DFT results

At the LDA (VWN) level, Fe6Co4NiPd (I4/mmm) shows a density of states within about 0.4 eV of the Fermi level of 0.942 states/eV per atom, a spin polarisation near the Fermi level of -55.26 % and a largest spin moment on one atom of 2.762 μB. According to PBEsol, a Sc2AlN3(010) slab (C2/c) (film 13.9 angstroms in thickness) has an electron affinity of 3.56 eV. According to r²SCAN, TaNb2AsP2 (Cm) has a density of states within about 0.4 eV of the Fermi level of 0.202 states/eV per atom. At the PBEsol level, an InGa4PSb4(010) slab (Cm) (film 8.6 angstroms in thickness) shows a surface energy of 0.52 J/m2.